Simulation summary

MACE-MPA-0 (machine-learned potential) run on tetragonal In2GaAlSb4 in P-4m2, no. 115, +2.4% biaxial strain parallel to (001) finished: volume = 33.4 Å³ per atom
PBE run on orthorhombic AgNi2Sn in Pmm2, no. 25 finished: volume = 15.3 Å³ per atom
GW (G₀W₀@PBE) run on wurtzite gallium nitride in P6_3mc, no. 186, [11-20] axis strained uniaxially by +1% finished: computed band gap = 2.65 eV [measured: unstrained GaN (hexagonal, P63mc): band gap 3.5 eV (0 K)]
LDA run on SC16 gallium arsenide, -3% biaxial strain parallel to (111) finished: energy relative to the unstrained cell = 18.45 meV/atom, mean in-plane stress, positive in tension = -4.989 GPa
PBEsol run on Na9Ga4 in Cmcm, at 2 GPa finished: computed band gap = 0.00 eV
PBE+U run on trigonal CrVO2F4 in P3_1, no. 144 finished: net magnetic moment = 0.38 μB per atom
PET-MAD-S 1.6 (machine-learned potential) run on tetragonal ZrMoC2 in P4/mmm, no. 123 finished: formation energy = -0.42 eV per atom
MACE-MPA-0 (machine-learned potential) run on La3LuO6 in Cm finished: lowest optical phonon at the zone centre (negative if imaginary) = 61.21 cm⁻¹